Calculated properties

When tetragonal Fe2Be [I4/mcm] is calculated with PBE, the net magnetization is 1.35 μB/atom.